RPBE run on interfacial Ar at coincident Mo(001)/TiN(001), A = 0.79 nm² per solute, coincidence lattice of 8:9 surface meshes, azimuthal rotation 45°, TiN strained by -0.7% and -0.7% (remark: the same calculation in r2SCAN missed its lab check; an idealized interface, with no sites tried inside the TiN; a lower, rearranged form isn't counted) finished: Rice-Wang ΔW_sep per solute, solute retained on the cleaved TiN surface (< 0 embrittling) = -4.71 eV
r2SCAN+rVV10 run on chlorine-terminated silicon (111) with one chlorine atom on each outermost silicon atom, surface Cl atom (bonded to Si of the adsorbate; 3.0 Å above the adsorbate-free surface's top heavy atom) beside reacted Si2H6 (split into SiH3 (on Si) and ClH3Si (with Cl from the slab, with no bond to the surface)), adsorption density 0.87 nm⁻² (remark: other products may be lower) finished: bond length between surface Cl and adsorbate Si = 2.06 angstrom
PBEsol on HSE06 geometries run on monoclinic ZrO₂, silicon-for-zirconium substitution next to a lanthanum-for-zirconium substitution, charge 0, spin 1/2, about C1 symmetry, nucleus: Zr with 7 O at 2.06 to 2.28 Å, 2.19 Å from the atom with the most spin (remark: a lower, rearranged state exists; the isotropic part lacks core polarization) finished: b(⁹¹Zr) (axial hf coupling, A∥ = a + 2b) = -1.49 MHz
RPBE//r2SCAN+rVV10 run on bare Al(111), reaction W(CO)6 → W(CO)5* + CO* (dissociative adsorption), 1.10 nm² cell (remark: r2SCAN+rVV10 missed its lab check on barriers) finished: ΔE‡ (from the adsorbed state) = 1.34 eV, TS energy vs. separated reactants = 1.53 eV, reverse barrier = 0.10 eV, max(Ej − Ei) over all states i and later states j of the reaction path = 1.53 eV
HSE run on ferroelectric orthorhombic HfO₂, vacant oxygen site next to a zirconium-for-hafnium substitution, charge +1, spin 1/2, on the O site with 3 Hf at a mean 2.10 Å, about C1 symmetry, nucleus: O with 3 Hf at 2.05 to 2.14 Å, 3.2 Å from the atom with the most spin (remark: the electron may be partly the host's own) finished: spin-up minus spin-down p occupation in the atom's PAW sphere = 0.017 electrons
HSE run on Si dangling bond (backed by two O and one Si) with added Br near the interface of SiO2 on Si(001) (model 2), z = 0.9 Å into amorphous SiO₂, with z = 0 at interface 1 (remark: one site in one model; the defect moves or rebonds away from this site; the site was built around H, so may be tight; a lower structure may be missing; its depth differs with its charge; not checked against measurements) finished: energy of the passivation reaction with respect to free Br₂ molecules, for a Fermi level at the center of the Si bandgap (negative values exothermic) = -1.23 eV, energy change on passivation by HBr, giving off 1/2 H₂, with the Fermi level at the centre of the silicon band gap (negative if energy is released) = -0.69 eV
r²SCAN run on MgO (magnesium oxide), titanium-for-magnesium substitution next to a boron-for-magnesium substitution, charge +1, C1 symmetry, local vibrational mode: the 3rd highest of 4, mostly of atoms other than the defect's B finished: fraction of the mode's kinetic energy on an O atom 1.41 Å from the defect's B (larger fraction of 2 such atoms) = 0.32, KE(O)/KE(mode) for O at 1.41 Å from defect B (lower ratio of 2 such atoms) = 0.32, normalized kinetic energy distribution (KED) weight in the mode for a neighboring O atom 1.39 Å away from the defect's B = 0.31, fraction of the mode's kinetic energy localized on the defect's B atom = 0.04
LAK + Landauer transport run on H at the Σ9 symmetric tilt GB in bcc W with boundary plane (114) and tilt axis [11̄0], interstitial solute, areal density 1.17 nm⁻² (remark: the same calculation in r2SCAN missed its lab check on pure metals' clean boundaries; may not be converged) finished: excess specific resistance relative to the clean boundary = -0.040 fΩ m², Sharvin-corrected specific resistance = 1.51 fΩ m², R̄ = 53.5 %, Landauer G/A = 0.3554 ×10¹⁵ S/m²
BEEF-vdW on rescaled rev-vdW-DF2 geometries run on substitutional Hf at the Si site 3.3 Å below the Ni/Si-terminated NiSi(010) surface, cell edges b₀ < a₀ < c₀ (remark: the same calculation in rev-vdW-DF2 missed its lab check on pure metals) finished: substitution energy of Hf for Si relative to bulk Hf and bulk Si = 0.31 eV, E_seg (vs. equivalent site 5.0 Å deep, negative when this site is preferred) = -0.46 eV
r²SCAN run on amorphous In-Ga-Zn-O (In:Ga:Zn = 3:2:1), O atom (bonded to 3 In and 1 Zn; 3.17 Å from the defect) at interstitial H (charge +1; as a hydroxyl; nearest metals Ga at 2.4 Å, Zn at 2.4 Å, Zn at 2.6 Å, In at 2.6 Å and In at 2.7 Å) (remark: not checked against measurements; a learned potential made the glass; without the cell's charged background, about 0.2 eV higher per unit of positive charge; with the core hole its sign may differ) finished: initial-state O 1s binding energy relative to the average for oxygen in the defect-free film = 0.01 eV, initial-state contribution to the O 1s binding energy shift, referenced to the same atom with no defect present = 0.08 eV
r2SCAN+rVV10 run on Si₀.₅Ge₀.₅(100) with all dimers as OH–Si–Ge–H, alternating in orientation along the row, surface O atom (bonded to H, and to Si of the adsorbate; donating an H bond to O; 0.3 Å above the adsorbate-free surface's top heavy atom) beside reacted SiHCl3 (split into Cl3HOSi (with OH from the slab, with no bond to the surface) and H (on Si)), adsorption density 0.82 nm⁻² (remark: one random arrangement of the alloy; other products may be lower) finished: d_O-H = 0.99 angstrom, bond length between surface O and adsorbate Si = 1.60 angstrom, donated H-bond length (H···O) = 1.70 angstrom
r²SCAN run on WN (tungsten nitride) (Pm3̄m), palladium interstitial defect (remark: not checked against measurements; it pushes an atom of W off its site) finished: Pd defect formation energy (reference: elemental bulk Pd) = 3.97 eV
TASK on r2SCAN geometries run on oxygen-doped AlSb (F-43m) with a dopant concentration of 5.4×10²⁰ atoms/cm³ (3.12% of the antimony replaced), neutral dopants in periodic images, cell of undoped host at r2SCAN+rVV10, 3m, no SOC (remark: not checked against measurements) finished: shift due to doping of the lowest-energy majority-spin level arising from the splitting of the valence band maximum (VBM) = -0.109 eV, spectral wt. (lowest VB-edge sublevel, maj. spin) = 20 %, doping-induced shift of the second-lowest level of the split valence band edge (majority spin) = -0.040 eV, majority-spin spectral weight of the second-lowest VBM sublevel = 58 %, shift on doping of the third-lowest level into which the valence band edge splits, majority spin = 0.261 eV, spectral weight of the third-lowest level into which the valence band edge splits, majority spin = 10 %
r²SCAN run on indium zinc oxide (amorphous, 1 In per 3 Zn), O atom (bonded to 2 In and 2 Zn; 3.67 Å from the defect) at interstitial H (charge -1; as H on metal; nearest metals Zn at 1.7 Å, Zn at 1.8 Å, Zn at 2.4 Å, Zn at 3.0 Å and Zn at 3.3 Å) (remark: not checked against measurements; a learned potential made the glass; it may ionize in a larger cell; usually not the lowest form at this charge; without the cell's charged background, about 0.2 eV higher per unit of positive charge; with the core hole its sign may differ) finished: initial-state O 1s binding energy relative to the average for oxygen in the defect-free film = -0.27 eV, initial-state contribution to the O 1s binding energy shift, referenced to the same atom with no defect present = -0.27 eV
RPBE//rev-vdW-DF2 run on surface step chd* → cyclo[CH₂CHCHCHCHCH]* + H* on the Rh(111) surface carrying 3.0 preadsorbed CH₂CHCH₂ per nm², 1.01 nm² cell, chd: 1,3-cyclohexadiene (remark: the barrier may be too high, as the path starts above the reactants' lowest state; the layer rearranges into a higher form than its reference, and a lower one may exist; the clean surface's value is doubtful) finished: TS energy shift, covered minus clean surface, gas-referenced = 2.29 eV
rev-vdW-DF2//r2SCAN+rVV10 run on HfF4(-111), reaction Hf* + 4 F* + SiCl4(g) → Hf vacancy + HfF3Cl(g) + SiFCl3(g) at a top Hf atom (originally bonded to 6 F), 1.78 nm² cell (remark: r2SCAN+rVV10 missed its lab check on which materials etch) finished: total reaction energy per atom removed = 2.08 eV
r2SCAN+rVV10 on rescaled r2SCAN geometries run on WSi₂ (tungsten silicide) (I4/mmm), sulfur interstitial defect, most stable position, S coordination: 6 Si + 2 W, S precursor: H₂S, by-product: H₂ (remark: not checked against measurements) finished: energy of solution ΔE_sol (ZPE not included) = 7.27 eV, heat of solution with the ZPE correction calculated in r2SCAN = 7.22 eV
r²SCAN run on indium gallium oxide (amorphous, 2 In per 1 Ga), O atom (bonded to 3 In and 1 Ga; 2.51 Å from the defect) at interstitial H (charge -1; as a hydroxyl; nearest metals In at 2.4 Å, In at 2.5 Å, In at 2.5 Å, In at 2.6 Å and Ga at 3.0 Å) (remark: not checked against measurements; a learned potential made the glass; metals trap two of the electrons, and in HSE06 such forms are almost never as stable as charge +1; includes a lasting rearrangement of the glass; without the cell's charged background, about 0.2 eV higher per unit of positive charge; with the core hole its sign may differ) finished: initial-state O 1s binding energy relative to the average for oxygen in the defect-free film = -0.43 eV, initial-state contribution to the O 1s binding energy shift, referenced to the same atom with no defect present = -0.04 eV
LAK on r2SCAN geometries run on amorphous In-Ga-Zn oxide (In:Ga:Zn = 1:4:1), Zn atom (bonded to 4 O; 2.42 Å from the defect) at an O vacancy holding two H (charge +2; as one H on metal and a hydroxyl; the missing O was bonded to 2 Ga and 1 Zn; nearest metals Ga at 1.9 Å, Ga at 2.2 Å, Zn at 2.6 Å, Ga at 3.0 Å and Ga at 3.6 Å) (remark: such values missed their lab check; a learned potential made the glass) finished: ⁶⁷Zn NQCC (C_Q) = 22.1 MHz
r²SCAN run on silicon vacancy (V_Si) in the vicinity of the Si(001)-Si₃N₄ interface, on the Si side, 3.8 Å from interface 1, site with 4 Si nearest neighbors, Fermi level at the Si valence band maximum, Si reservoir (remark: one site in one model; the defect moves or rebonds away from this site; includes a wider rearrangement of the stack; not converged with the cell's size; not checked against measurements) finished: formation energy (q = -2) = 4.11 eV
rev-vdW-DF2 run on solid Ce(C13H23)3 (C13H23 has SMILES C=C(C=C([CH2-])C(C)(C)C)C(C)(C)C), molecular crystal, space group P1̄, Z = 2 in the primitive cell finished: mean bond length ⟨d(Ce–C)⟩ = 2.882 angstrom, shortest intermolecular hydrogen–hydrogen contact distance = 2.20 angstrom, nearest C–H distance between neighboring molecules = 2.82 angstrom, shortest intermolecular carbon–carbon contact distance = 3.63 angstrom
optB86b-vdW on r2SCAN geometries run on intermetallic RuAl (Pm3̄m), vacancy-mediated tantalum diffusion, Ta substituting for Ru together with an Ru vacancy as the initial state, whose lowest-energy solute-vacancy complex places Ta on an Al site (remark: not checked against measurements; the host rearranges differently round the pair and the lone vacancy) finished: impurity–vacancy binding energy (positive if attractive) = 0.68 eV
a mean-field microkinetic model on rev-vdW-DF2 (worse than guessing on published processes) run on thermal ALD of NiAl on Al/Ni-terminated NiAl(110) from Ni(iPr-dad)2, then AlH3(N(CH3)3), doses: 10 Pa for 2 s then 100 Pa for 10 s, with 5 s purges, iPr-dad: 1,4-diisopropyl-1,4-diazabutadiene (remark: this model missed its lab check; the model has no sink for the precursor's carbon, so any that stays limits growth; the cycles deposit an excess of the co-reactant's metal, with solid AlN favoured; the co-reactant alone keeps depositing its own metal) finished: net per-cycle Ni growth at 200 °C = 0.00 atoms/nm²
DD-PBE0 on HSE06 geometries run on cubic diamond (C), substitutional sulfur atom next to a substitutional boron atom, charge 0, spin 1/2, about Cs symmetry, nucleus: S with 3 C at 1.70 to 1.76 Å and 1 B at 1.72 Å, part of the defect and with the most spin finished: net unpaired spin inside the atomic Voronoi polyhedron = 0.337 electrons